Computed values

rev-vdW-DF2 run on Rh(211) (stepped surface) with Ru on one top-plane Rh site finished: height of Ru above the clean surface's top atoms = -0.05 Å, displacement of Ru from the lattice site = 0.05 Å, distance from Ru to the nearest Rh = 2.56 Å, Bader charge of Ru = 0.14 e, largest displacement of a host atom = 0.05 Å
rev-vdW-DF2 run on single Ru-for-Cu substitution in the uppermost atomic plane of Cu(110) finished: height of Ru above the clean surface's top atoms = 0.03 Å, displacement of Ru from the lattice site = 0.03 Å, distance from Ru to the nearest Cu = 2.50 Å, Bader charge of Ru = -0.17 e, largest displacement of a host atom = 0.04 Å
rev-vdW-DF2 run on single Ru_Si defect 3.1 Å beneath the Si-terminated PtSi(011) surface, shortest axis b, longest axis c finished: height of Ru above the clean surface's top atoms = -2.60 Å, displacement of Ru from the lattice site = 0.51 Å, distance from Ru to the nearest Si = 2.43 Å, distance from Ru to the nearest Pt = 2.73 Å, Bader charge of Ru = -0.21 e, largest displacement of a host atom = 0.86 Å
rev-vdW-DF2 run on one ruthenium atom incorporated on the scandium sublattice of Al₃Sc at 0.2 Å below the Al/Sc-terminated (111) face finished: height of Ru above the clean surface's top atoms = -0.66 Å, displacement of Ru from the lattice site = 0.42 Å, distance from Ru to the nearest Al = 2.53 Å, Bader charge of Ru = -2.22 e, largest displacement of a host atom = 0.11 Å
rev-vdW-DF2 run on Ru in place of one W atom 4.6 Å below the W(100) surface finished: height of Ru above the clean surface's top atoms = -4.67 Å, displacement of Ru from the lattice site = 0.02 Å, distance from Ru to the nearest W = 2.75 Å, Bader charge of Ru = -0.66 e, largest displacement of a host atom = 0.04 Å
rev-vdW-DF2 run on single Ru_Si defect 4.1 Å beneath the Si-terminated NbSi₂(10-12) surface finished: height of Ru above the clean surface's top atoms = -3.92 Å, displacement of Ru from the lattice site = 0.22 Å, distance from Ru to the nearest Si = 2.48 Å, distance from Ru to the nearest Nb = 2.58 Å, Bader charge of Ru = -0.73 e, largest displacement of a host atom = 0.22 Å
rev-vdW-DF2 run on Ru in place of one Si atom 1.5 Å below the Si-terminated CoSi2(111) surface finished: height of Ru above the clean surface's top atoms = -1.38 Å, displacement of Ru from the lattice site = 0.08 Å, distance from Ru to the nearest Co = 2.32 Å, distance from Ru to the nearest Si = 2.58 Å, Bader charge of Ru = -0.18 e, largest displacement of a host atom = 0.05 Å
rev-vdW-DF2 run on one ruthenium atom incorporated on the cobalt sublattice of CoAl at 2.1 Å below the Al/Co-terminated (110) face finished: height of Ru above the clean surface's top atoms = -2.10 Å, displacement of Ru from the lattice site = 0.04 Å, distance from Ru to the nearest Al = 2.49 Å, distance from Ru to the nearest Co = 2.81 Å, Bader charge of Ru = -2.46 e, largest displacement of a host atom = 0.06 Å
rev-vdW-DF2 run on Ru_Si in the surface plane of C54-TiSi₂(111) (Si termination), a < b < c setting (remark: the clean surface is partly reconstructed) finished: height of Ru above the clean surface's top atoms = -0.18 Å, displacement of Ru from the lattice site = 0.19 Å, distance from Ru to the nearest Si = 2.27 Å, distance from Ru to the nearest Ti = 2.48 Å, Bader charge of Ru = -1.14 e, largest displacement of a host atom = 0.22 Å